First-principles data

According to PBEsol ΔSCF on r²SCAN+rVV10 geometries, a surface In atom (bonded to 5 O, and to O of the adsorbate; 1.4 Å below the adsorbate-free surface's top heavy atom; one of 2 alike) beside the adsorbed product of the step OH* + MeOH → OMe* + H2O on hydroxylated (111) surface of bixbyite-type In2O3 with a bridging OH coverage of 3.4 nm⁻² (adsorbed at an areal density of 0.56/nm²) (remark: the product may have lower forms) has an In 3d5/2 relative binding energy (substrate line set to zero) of 0.16 eV.